* tetragonal rutile tin dioxide: PBEsol smallest eigenvalue of the on-site force-constant matrix of O 3.7 eV/Å², middle eigenvalue of the on-site force-constant matrix of O 15.3 eV/Å², O self-force constant along the stiffest principal axis 22.7 eV/Å²
* CCCC adspecies on the Al termination of RuAl(100): rev-vdW-DF2 (remark: this method missed its lab check) formation energy relative to CH$_{4}$(g) and H$_{2}$(g) 7.78 eV
* transition state in the aqueous cleavage of the Si-O bond of Si(CH3)3-OSi(OH)3 (a cluster model of a silylated oxide or low-k film) by NH3, 3 further explicit waters, etchant at 1 mol/L, direct path with no adduct; at this point: Si-N forms and Si-O breaks: ωB97M-V/SMD//B3LYP-D4 WBI(Si–O_leaving) 0.08, intrinsic atomic orbital (IAO) charge on the Si center 1.50 e, partial charge on the leaving oxygen from intrinsic atomic orbital analysis -1.05 e, Si-N Wiberg bond order (forming bond) 0.54
* hydrogen–cobalt neutral-atom pair in isolation, pair energy minus the sum of the isolated-atom energies, lowest state found: scalar-relativistic Hartree-Fock (remark: not checked against measurements) potential energy of interaction with the atoms 0.6 Å apart 33.95 eV, potential energy of interaction with the atoms 0.7 Å apart 20.13 eV, potential energy of interaction with the atoms 0.8 Å apart 12.44 eV, potential energy of interaction with the atoms 0.9 Å apart 7.851 eV, potential energy of interaction with the atoms 1 Å apart 4.885 eV, potential energy of interaction with the atoms 1.1 Å apart 2.708 eV
* clean ZrN(100), etch step *NH + HBr(g) → Br (on 1 Zr) + *NH-H (HBr splitting its H-Br bond; once the site has reacted with 1 HBr), surface area of 1.36 nm² per cell: r2SCAN+rVV10 ZPE(TS) − ZPE(adsorbed state) 0.00 eV, zero-point energy correction to the transition-state energy, relative to the separated reactants 0.00 eV, zero-point energy contribution to the adsorption energy prior to reaction 0 eV, ZPE(product) − ZPE(separated reactants) 0.22 eV
* the gas-phase ion-pair formation e⁻ + Sn(NEtMe)2 → Sn(NEtMe)⁻ + NEtMe⁺ (rearranged) + e⁻: ωB97M-V//ωB97X-D3(BJ) (remark: not checked against measurements) E$_{th}$ (thermochemical, 0 K) 7.08 eV
* gas-phase dissociative ionization e⁻ + Me2SO → CH3SO + CH3⁺ + 2 e⁻, parent molecule: dimethyl sulfoxide: PBE0-D3(BJ)//ωB97X-D3(BJ) (remark: not checked against measurements) E$_{th}$ (thermochemical, 0 K) 12.16 eV
* aqueous oxidation of the Si-H bond of Si(OSiH3)3-H (a cluster model of silicon's native oxide) by H2O2, 3 extra explicit H2O, [etchant] = 1 M, multistep oxidation pathway: DLPNO-CCSD(T)/CBS//B3LYP-D4 plus ωB97M-V/SMD solvation (remark: this method missed its lab check; in ωB97M-V/SMD it lies below a neighboring minimum, so is no barrier from that side) G$_{rel}$ of the 1st TS (Si–O formation with 2-fold H transfer, 25 °C, separated reactants as reference) 98.2 kJ mol⁻¹
* interstitial O in amorphous In2O3, charge -2, as an oxide ion, with O bonded to In at 2.07 Å, In at 2.18 Å, In at 2.24 Å, In at 2.26 Å: r2SCAN (remark: a learned potential made the glass) maximum harmonic wavenumber ν̃_max of the defect atoms, host held fixed 532 cm⁻¹, Bader charge of that O -1.28 e
* aqueous conversion of [FeCl2(OH)(H2O)]⁻ (distorted tetrahedral, quintet) to [FeCl2(OH)(H2O)2]⁻ (trigonal bipyramidal, quintet), water in the balanced reaction taken as liquid: r2SCAN-D4/SMD//B3LYP-D4 with no outer waters (remark: not checked against measurements) Gibbs energy change under standard-state conditions at 25 °C 2.3 kJ mol⁻¹
* TiCl4 adsorbed on bare Ti(0001), coverage 0.84 per nm², intact: r2SCAN+rVV10 (remark: partly dissociated, with a bond stretched by over 18%; may include a change of the slab's magnetic state; the slab's magnetism is unchecked; the slab's magnetism is probably much exaggerated; at best metastable, as a reacted form is lower in r2SCAN+rVV10) surface preparation energy (distortion to the adsorption geometry) 0.56 eV, adsorbate deformation energy 5.07 eV, interaction energy (E$_{int}$) of the distorted fragments, adsorbate and surface -10.80 eV, nonlocal dispersion contribution to the adsorption energy -0.66 eV, ΔE$_{ZPE}$ on adsorption 0.00 eV, largest harmonic wavenumber of the adsorbed species 283 cm⁻¹
* gaseous InF3(thf), name: trifluoro(tetrahydrofuran)indium: ωB97M-V//ωB97X-D3(BJ) O 2p contribution to the orbital from which the electron is removed in vertical ionisation 58 %, H 1s contribution to the orbital from which the electron is removed in vertical ionisation 21 %, C 2p contribution to the orbital from which the electron is removed in vertical ionisation 15 %, r.m.s. radius of the orbital that loses an electron on vertical ionisation 1.6 Å
* monoclinic gallium oxide, Ag at the Ga position, gallium site having 6 oxygen neighbours, mean distance 2.00 Å, excess of spin-up over spin-down worth 1 μB at charge +1 and 2 μB at charge 0: DD-r2SCAN (remark: the host also self-traps holes; such barriers missed their lab check, and real ones can be far lower) Marcus activation energy for hole capture by the defect in charge state 0 0.05 eV
* diamond cubic Si in Fd-3m, Ag on Si's site, charge 0, spin 1/2, about Cs symmetry, nucleus: Si with 3 Si at 2.32 to 2.34 Å and 1 Ag at 2.45 Å, 4.0 Å from the atom with the most spin: DD-PBE0 on HSE06 geometries (remark: not the lowest state that a search found; not HSE06's ground state; may be spin-contaminated; sensitive to the k-mesh) ∫(ρ↑ − ρ↓) dV over the atom's Voronoi cell 0.196 electrons
* hydrogenated amorphous silicon carbon nitride (SiCN:H) with 39 at.% H (model composition Si$_{36}$N$_{22}$C$_{28}$H$_{54}$), reaction Si-N + H2O → Si-OH + H-N of one molecule with one Si-N bond, single typical site: bond length 1.72 Å, Si under attack with 3 N and 1 C neighbors, departing N with 1 H and 2 Si neighbors at 118° and 128° to the bond: rev-vdW-DF2 on r2SCAN+rVV10 geometries (remark: not checked against measurements; the glass is a bond-switching model) E(pre-reaction complex) − E(empty glass) − E(free molecule) -0.23 eV
* InGaZnO$_{4}$ (amorphous), H on metal at interstitial H (charge -1): LAK on r2SCAN geometries (remark: such values missed their lab check, which had only other elements; a learned potential made the glass; some sites aren't minima in HSE06; some sites include a lasting rearrangement of the glass; most sites probably have a lower form) size of the quadrupole coupling C_Q of ²H (mean over the 9 sites where it's bonded to 2 In) 0.060 MHz, size of the quadrupole coupling C_Q of ²H (mean over the 7 sites where it's bonded to 1 In and 1 Ga) 0.062 MHz, size of the quadrupole coupling C_Q of ²H (mean over the 12 sites where it's bonded to 1 In and 1 Zn) 0.065 MHz, size of the quadrupole coupling C_Q of ²H (mean over the 10 sites where it's bonded to 2 Zn) 0.065 MHz